First-principles data

orthorhombic MgHgS₂ (Pmn2₁, no. 31) by TPSS → volume 23 Å³/atom
rhombohedral Cd₅STe₄ (R3m, no. 160) by MS-B86bl (remark: doubtful: it includes the strain energy of another functional's geometry) → formation energy -0.4 eV/atom